Computed values

## HfO₂ (C2/m, #12)
PBEsol results
remark: doubtful: it includes the strain energy of another functional's geometry
ΔE_f: -3.46 eV/atom
experimental value: HfO2 (monoclinic, P21/c): formation enthalpy = -1144.7 kJ/mol (298 K)

## TiNiSi₄ (R-3m, #166)
PBE results
remark: doubtful: it includes the strain energy of another functional's geometry
ΔE_f: -0.33 eV/atom

## KW₃O₉ (P6mm, #183)
PBEsol results
remark: doubtful: it includes the strain energy of another functional's geometry
ΔE_f: -2.27 eV/atom

## AgCuN (P-6m2, #187)
rSCAN results
remark: doubtful: it includes the strain energy of another functional's geometry
ΔE_f: 0.56 eV/atom

## Pb₃ZrTi₂O₉ (P4mm, #99)
PBE results
ΔE_f: -2.37 eV/atom

## Sr₂LaCo₃O₇ (P2, #3)
PBE+U results
ΔE_f: -2.33 eV/atom

## HoFe₄In₆ (I-42m, #121)
PBE results
ΔE_f: -0.02 eV/atom

## ZrCrN₂ (P4/mmm, #123)
PET-OMat-S (machine-learned potential) results
ΔE_f: -1.06 eV/atom